Simulation summary

Calculations on orthorhombic Tl3H2F (Immm, No. 71) (at 1.5 GPa) with MACE-MPA-0 (machine-learned potential) yield a wavenumber of the lowest-lying optical phonon at the Brillouin zone centre (negative if imaginary) of -525.8 cm-1.
With DFT-PBEsol, we obtain for monoclinic LiLa2NbO6 (P21/c, No. 14) (+1% biaxial strain in the (001) plane) a wavenumber of the lowest-lying optical phonon at the Brillouin zone centre (negative if imaginary) of 62.41 cm-1, a mean electronic dielectric constant ε∞ of 5.003 and a direction-averaged n(0) of 2.237.
Calculations on tetragonal lithia (P42/mnm, No. 136) (started as Pnnm) with DFT-PBEsol yield a wavenumber of the lowest-lying optical phonon at the Brillouin zone centre (negative if imaginary) of 148.7 cm-1, a lattice thermal conductivity at 300 K, averaged over x, y and z of 19.09 W/(m·K), a lattice thermal conductivity perpendicular to the c axis at 300 K of 15.48 W/(m·K), a κL along the c axis at 300 K of 26.32 W/(m·K) and a mean phonon thermal conductivity κph at 300 K, excluding phonon-isotope scattering of 19.69 W/(m·K).
With PET-MAD-S 1.6 (machine-learned potential), we obtain for BaGeF6 (Fm-3m) a wavenumber of the lowest-lying optical phonon at the Brillouin zone centre (negative if imaginary) of -33.85 cm-1.
With optB88-vdW, we obtain for orthorhombic RbKH2I4 (I222, No. 23) a wavenumber of the lowest-lying optical phonon at the Brillouin zone centre (negative if imaginary) of 24.04 cm-1.
With DFT-PBEsol, we obtain for AgSnGaF6 (P312) (-3% biaxial strain in the (11-20) plane) a wavenumber of the lowest-lying optical phonon at the Brillouin zone centre (negative if imaginary) of -35.06 cm-1, a mean electronic dielectric constant ε∞ of 3.186 and a direction-averaged n(0) of 1.785.
Calculations on tetragonal magnesium germanium diphosphide (P-4m2, No. 115) (-1.5% uniaxial strain along [100], other dimensions held) with PET-OMat-S (machine-learned potential) yield a wavenumber of the lowest-lying optical phonon at the Brillouin zone centre (negative if imaginary) of 98.79 cm-1.
With DFT-PBEsol, we obtain for rhombohedral Lu2ZnTiO6 (R-3, No. 148) (on the lattice of La2ZnTiO6) a wavenumber of the lowest-lying optical phonon at the Brillouin zone centre (negative if imaginary) of 105.5 cm-1, a mean electronic dielectric constant ε∞ of 5.283, a direction-averaged n(0) of 2.299 and a Δn (ne − no) of 0.017.
Calculations on tetragonal OsIn3 (P42/mnm, No. 136) with DFT-PBEsol yield a wavenumber of the lowest-lying optical phonon at the Brillouin zone centre (negative if imaginary) of 48.58 cm-1.
With hybrid DFT (HSE06), we obtain for monoclinic SrMg3SnN4 (Cm, No. 8) (+1.5% biaxial strain in the (001) plane) a wavenumber of the lowest-lying optical phonon at the Brillouin zone centre (negative if imaginary) of 59.31 cm-1.
Calculations on NaS (P-1) with DFT-PBEsol yield a wavenumber of the lowest-lying optical phonon at the Brillouin zone centre (negative if imaginary) of 108.6 cm-1, a mean electronic dielectric constant ε∞ of 3.985 and a direction-averaged n(0) of 1.996.
With DFT (r2SCAN), we obtain for trigonal In2GaN3 (P-3m1, No. 164) (-1.5% uniaxial strain along [0001]) a wavenumber of the lowest-lying optical phonon at the Brillouin zone centre (negative if imaginary) of 87.64 cm-1, a lattice thermal conductivity at 300 K, averaged over x, y and z of 4.868 W/(m·K), a lattice thermal conductivity perpendicular to the c axis at 300 K of 4.632 W/(m·K), a κL along the c axis at 300 K of 5.340 W/(m·K) and a mean phonon thermal conductivity κph at 300 K, excluding phonon-isotope scattering of 4.875 W/(m·K).
With HISS, we obtain for MgAl3 (I4/mmm) (on the lattice of VAl3) a wavenumber of the lowest-lying optical phonon at the Brillouin zone centre (negative if imaginary) of 240.1 cm-1.
Calculations on SrAu2 (Fd-3m) with DFT-PBEsol yield a wavenumber of the lowest-lying optical phonon at the Brillouin zone centre (negative if imaginary) of 55.95 cm-1.
With DFT (r2SCAN), we obtain for tetragonal MnZn2CoSe4 (P-42m, No. 111) (+0.75% uniaxial strain along [001]) a wavenumber of the lowest-lying optical phonon at the Brillouin zone centre (negative if imaginary) of 64.93 cm-1.
With DFT (r2SCAN), we obtain for Rh2PtCu3 (Amm2) (+4.5% shear strain between [100] and [010]) a wavenumber of the lowest-lying optical phonon at the Brillouin zone centre (negative if imaginary) of 111.8 cm-1.
Calculations on tetragonal dipalladium silicide (I4/mmm, No. 139) with DFT (LDA) yield a wavenumber of the lowest-lying optical phonon at the Brillouin zone centre (negative if imaginary) of 99.50 cm-1.
With hybrid DFT (HSE06), we obtain for wolframite-type scandium orthotantalate a wavenumber of the lowest-lying optical phonon at the Brillouin zone centre (negative if imaginary) of 118.0 cm-1.
Calculations on orthorhombic K2MgH3F (Immm, No. 71) (at 1.5 GPa) with r2SCAN+D4 yield a wavenumber of the lowest-lying optical phonon at the Brillouin zone centre (negative if imaginary) of 120.0 cm-1, a mean electronic dielectric constant ε∞ of 2.653 and a direction-averaged n(0) of 1.629.
Calculations on monoclinic Cs2Cd2SPo2 (C2/m, No. 12) (+3% uniaxial strain along [001]) with DFT (r2SCAN) yield a wavenumber of the lowest-lying optical phonon at the Brillouin zone centre (negative if imaginary) of 31.85 cm-1.
Calculations on rhombohedral potassium azide (R-3m, No. 166) with WC yield a wavenumber of the lowest-lying optical phonon at the Brillouin zone centre (negative if imaginary) of 130.0 cm-1.
With DFT-PBEsol, we obtain for tetragonal Zr2N (I41/amd, No. 141) a wavenumber of the lowest-lying optical phonon at the Brillouin zone centre (negative if imaginary) of 162.8 cm-1.
Calculations on rhombohedral InGaAl2O6 (R-3, No. 148) (-1% uniaxial strain along [0001]) with DFT (r2SCAN) yield a wavenumber of the lowest-lying optical phonon at the Brillouin zone centre (negative if imaginary) of 125.8 cm-1, a lattice thermal conductivity at 300 K, averaged over x, y and z of 9.340 W/(m·K), a lattice thermal conductivity perpendicular to the c axis at 300 K of 10.24 W/(m·K), a κL along the c axis at 300 K of 7.543 W/(m·K) and a mean phonon thermal conductivity κph at 300 K, excluding phonon-isotope scattering of 9.357 W/(m·K).
Calculations on tetragonal RuCu3Al4 (P4/mmm, No. 123) with MACE-MPA-0 (machine-learned potential) yield a wavenumber of the lowest-lying optical phonon at the Brillouin zone centre (negative if imaginary) of 85.70 cm-1.